- ordered BaAs$_{1.5}$P$_{1.5}$ (space group Cm, No. 8): HSE06 mean distance from P to its 2 nearest neighbours 2.308 Å, mean distance from As to its 2 nearest neighbours 2.308 Å
- MgAs$_2$P$_2$ (space group P2$_1$/c, No. 14): HSE06 mean distance from P to its 2 nearest neighbours 2.271 Å, mean distance from As to its 2 nearest neighbours 2.304 Å
- SrP$_3$ (space group C2/m, No. 12): r2SCAN mean distance from P to its 2 nearest neighbours 2.200 Å